Simulation summary

Task: estimate the r2SCAN+rVV10 result for Ag₂HgSnSe₃S (space group P1).
Answer: total magnetic moment per atom 0.00 Bohr magnetons per atom

Task: estimate the r2SCAN result for LuFeAl (space group Amm2).
Answer: total magnetic moment per atom 0.24 Bohr magnetons per atom
In experiments on LuFeAl (MgZn2 type, P63/mmc), the saturation moment per atom is 0.033 μB.

Task: estimate the r2SCAN+U result for Ca3NbV12O32 (space group C2/m) (remark: the magnetic order is undecided).
Answer: total magnetic moment per atom 0.15 Bohr magnetons per atom

Q: What does r2SCAN give for Ag₃BO₃ (space group R-3c)?
A: The total magnetic moment per atom is 0.00 Bohr magnetons per atom.

Q: What does r2SCAN+rVV10 give for La₄Se₂Br₃ (space group P-3m1)?
A: The total magnetic moment per atom is 0.00 Bohr magnetons per atom.

Q: What does r2SCAN give for NbPt₂ (space group Immm)?
A: The total magnetic moment per atom is 0.00 Bohr magnetons per atom.

Task: estimate the r2SCAN+rVV10 result for Ba₅Bi₂O₂ (space group P4/mmm).
Answer: total magnetic moment per atom 0.00 Bohr magnetons per atom

Task: estimate the r2SCAN result for UPd₂Al₃ (space group P6/mmm).
Answer: total magnetic moment per atom 0.00 Bohr magnetons per atom

Q: What does r2SCAN give for hexagonal ZrO (space group P-62m)?
A: The total magnetic moment per atom is 0.00 Bohr magnetons per atom.

Q: What does r2SCAN+rVV10 give for Ba6IrO2 (space group C2/c)?
A: The total magnetic moment per atom is 0.07 Bohr magnetons per atom.

Task: estimate the r2SCAN result for Tb₄Pt₃Zn (space group Pm) (remark: 4f moments left out).
Answer: total magnetic moment per atom 0.00 Bohr magnetons per atom

Task: estimate the r2SCAN+rVV10 result for Cd8Zn3PtTe12 (space group P1).
Answer: total magnetic moment per atom 0.00 Bohr magnetons per atom

Q: What does r2SCAN give for K2Ca6Si4O15 (space group P2/c)?
A: The total magnetic moment per atom is 0.00 Bohr magnetons per atom.

Q: What does r2SCAN+rVV10 give for W₅Si₃ (space group I4/mcm)?
A: The total magnetic moment per atom is 0.00 Bohr magnetons per atom.

Q: What does r2SCAN+rVV10 give for Sn4P3 (space group R-3m)?
A: The total magnetic moment per atom is 0.00 Bohr magnetons per atom.

Q: What does HSE06 give for Ag16GaAl7B8O32 (space group I-4)?
A: The total magnetic moment per atom is 0.00 Bohr magnetons per atom.

Task: estimate the r2SCAN result for Fe₂Zn (space group P-3m1).
Answer: total magnetic moment per atom 1.59 Bohr magnetons per atom

Task: estimate the r2SCAN result for Cd2SnO4 (space group Pbam).
Answer: total magnetic moment per atom 0.00 Bohr magnetons per atom

Q: What does r2SCANh give for Cu₂₄TaP₇Se₁₆S₁₆ (space group Cm)?
A: The total magnetic moment per atom is 0.00 Bohr magnetons per atom.

Task: estimate the r2SCAN result for calcite LuBO₃.
Answer: total magnetic moment per atom 0.00 Bohr magnetons per atom

Q: What does r2SCAN+rVV10 give for SnAs3 (space group R-3m)?
A: The total magnetic moment per atom is 0.00 Bohr magnetons per atom.

Q: What does r2SCAN give for Ti₅Ir (space group Cmmm)?
A: The total magnetic moment per atom is 0.00 Bohr magnetons per atom.

Task: estimate the vdW-DF-cx result for Cd₂P₂Se₆ (space group R-3).
Answer: total magnetic moment per atom 0.00 Bohr magnetons per atom

Task: estimate the r2SCAN result for Sn₃Mo₁₅Se₁₉ (space group P2₁/m).
Answer: total magnetic moment per atom 0.00 Bohr magnetons per atom